Simulation summary

trigonal Ti4Sn2BN (P-3m1) by r2SCAN -> reflectance at 450 nm 52 %, reflectance at 550 nm 55 %, reflectance at 633 nm 53 %, reflectance at 650 nm 53 %